compound  system  functional  shortest H(molecule)–H(inhibitor) distance [angstrom]  height of the precursor Hf atom above the topmost heavy atom of the undisturbed layer [angstrom]  net Bader charge of the adsorbed molecule [e]
clean Ru(0001) surface  tetrakis(ethylmethylamido)hafnium adsorbed on a full inhibitor layer of butanethiol (bound by BuSH → C4H9S* + ½ H2; 5.7 per nm²), less one molecule per cell,, in-plane cell area 1.57 nm²  r²SCAN+rVV10  2.24  3.2  0.01
clean W(110) surface  (cyclopentadienyl)tris(dimethylamido)hafnium adsorbed on a full inhibitor layer of bis(dimethylamino)dimethylsilane (bound by SiMe2(NMe2)2 → SiC4H12N* + C2H6N*; 1.3 per nm²), in-plane cell area 1.48 nm²  r²SCAN+rVV10  2.13  3.3  -0.01